Computed values

r²SCAN run on Nd3FeGaSe7 (P63), (10-10) surface, ending in half a plane of Fe over Se, Se, Se, Nd, Nd, Se, GaSe, Nd, Se, Se, Se, Se, Nd, GaSe, Se, Nd, Nd, Se, Se, Se, 2 Fe and Se finished: surface energy per unit area = 0.50 J/m²
r2SCAN+rVV10 run on LaSeCl (#62), (001) facet, top layer Se, then La finished: surface energy per unit area = 0.74 J/m²
r²SCAN run on tricopper silicide (#221), (110) facet, top layer half a layer of CuSi, then 2 Cu finished: surface energy per unit area = 1.43 J/m²
r²SCAN run on LaPd3S4 (#223), (211) facet, top layer half a layer of S, then Pd finished: surface energy per unit area = 0.81 J/m²
r²SCAN run on GaAl3O6 (R-3), (10-11) surface, ending in AlO over O and AlO finished: surface energy per unit area = 2.10 J/m²
r²SCAN run on Heusler SmAu2In, (111) facet, top layer half a layer of In, then Au finished: surface energy per unit area = 1.05 J/m²
r2SCAN+rVV10 run on ordered Ba0.5Sr0.5As (#189), (10-10) facet, top layer Ba, then 2 As finished: surface energy per unit area = 0.90 J/m²
r²SCAN run on CaPd3O4 (#223), (100) facet, top layer half a layer of CaPd2, then PdO4 finished: surface energy per unit area = 1.82 J/m²
r²SCAN run on B2 W0.5Mo0.5 (#221), (111) facet, top layer half a layer of Mo, then W finished: surface energy per unit area = 3.66 J/m²
r²SCAN run on DyCoGa5 (#123), (101) facet, top layer half a layer of Dy, then Ga finished: surface energy per unit area = 1.39 J/m²
r2SCAN+U run on Ba2NdMoO6 (P-1), (100) surface, ending in half a plane of Nd over O (remark: The ionisation energy lies outside the usual range, so it may be wrong) finished: surface energy per unit area = 1.20 J/m²
r²SCAN run on CuAlGeSe4 (#82), (110) facet, top layer half a layer of AlSe2, then Se finished: surface energy per unit area = 0.69 J/m²